amorphous In-Zn oxide (In:Zn = 1:3), Zn atom (bonded to 4 O at 1.93 to 2.05 Å), defect-free, quenched sample 2 by LAK on r2SCAN geometries (remark: such values missed their lab check; a learned potential made the glass) -> quadrupole coupling C_Q of ⁶⁷Zn 18.7 MHz
amorphous InGaZnO4 of low density (5.24 g/cm³), Zn atom (bonded to 3 O; to 4 O without the defect; 2.29 Å from the defect) at an O vacancy (charge 0; the missing O was bonded to 1 In and 3 Zn; nearest metals Zn at 1.8 Å, In at 1.9 Å, Zn at 2.3 Å and Zn at 2.7 Å) by r²SCAN (remark: such values missed their lab check; a learned potential made the glass) -> quadrupole coupling C_Q of ⁶⁷Zn 49.5 MHz, field-gradient asymmetry η 0.18
amorphous indium gallium zinc oxide with an atomic ratio of In:Ga:Zn = 1:1:4, Zn atom (bonded to 4 O; 3.56 Å from the defect) at an O vacancy holding one H (charge -1; as H on metal; the missing O was bonded to 4 Zn; nearest metals Zn at 1.1 Å, Zn at 1.6 Å, Zn at 2.2 Å, Zn at 3.2 Å and Zn at 3.3 Å) by LAK on r2SCAN geometries (remark: such values missed their lab check; a learned potential made the glass; metals trap two of the electrons, and in HSE06 such forms are almost never as stable as charge +1; includes a lasting rearrangement of the glass; the sign means little, as η is near 1) -> quadrupole coupling C_Q of ⁶⁷Zn -13.4 MHz
amorphous In-Ga-Zn oxide (In:Ga:Zn = 4:2:3), Zn atom (bonded to 4 O; to 5 O without the defect; 2.31 Å from the defect) at an O vacancy holding one H (charge -1; as H on metal; the missing O was bonded to 3 In and 1 Zn; nearest metals In at 2.2 Å, In at 2.2 Å, Zn at 2.3 Å, In at 2.3 Å and Ga at 3.2 Å) by HSE06 on r2SCAN geometries (remark: such values missed their lab check; a learned potential made the glass; it may ionize in a larger cell; metals trap two of the electrons, and in HSE06 such forms are almost never as stable as charge +1) -> quadrupole coupling C_Q of ⁶⁷Zn -23.2 MHz
a-Ga-Zn-O (cation ratio Ga:Zn = 1:1), Zn atom (bonded to 5 O; to 4 O without the defect; 3.53 Å from the defect) at interstitial H (charge -1; as a hydroxyl; nearest metals Zn at 2.5 Å, Ga at 2.6 Å, Zn at 2.6 Å, Zn at 2.6 Å and Zn at 2.6 Å) by HSE06 on r2SCAN geometries (remark: such values missed their lab check; a learned potential made the glass; it may ionize in a larger cell; metals trap two of the electrons, and in HSE06 such forms are almost never as stable as charge +1; includes a lasting rearrangement of the glass) -> quadrupole coupling C_Q of ⁶⁷Zn 14.6 MHz
amorphous indium gallium zinc oxide with an atomic ratio of In:Ga:Zn = 1:3:6, Zn atom (bonded to 4 O; 3.09 Å from the defect) at interstitial H (charge +1; as a hydroxyl; nearest metals Zn at 2.4 Å, Ga at 2.4 Å, Ga at 2.5 Å, Ga at 2.5 Å and Zn at 2.6 Å) by LAK on r2SCAN geometries (remark: such values missed their lab check; a learned potential made the glass; includes a lasting rearrangement of the glass) -> quadrupole coupling C_Q of ⁶⁷Zn -17.5 MHz